First-principles data

We ran r2SCAN+D3(BJ) on ordered Ge0.2Si0.8C (I-4m2) (+1.2% uniaxial deformation along [110]) and found that its V/N is 11 A^3/atom. When ordered Ta1.6Nb0.4Si (C2/m) is calculated with DFT (PBEsol), the average of the 6 shortest interatomic distances from the Si site is 2.547 Å. When CdGeSb2Te5 (P3m1) (-2.25% biaxial strain parallel to (0001), zero out-of-plane strain) is calculated with WC, the calculated band gap is 0.0 eV. When a nanosheet of SnPbSSe is calculated with AM05 (remark: doubtful: the k-points may have missed a band edge, or a crossing of bands), the ionization potential is 3.6 eV.